DFT results

ordered Hf<sub>0.75</sub>Zr<sub>0.25</sub>N (space group Pm-3m, no. 221) was studied in PBEsol, where its average volume per atom equals 11.5 Å³/atom.
Ti<sub>2</sub>Mo<sub>3</sub> (space group R-3m, no. 166) was studied in r2SCAN, where its ΔH<sub>f</sub> equals -0.15 eV per atom.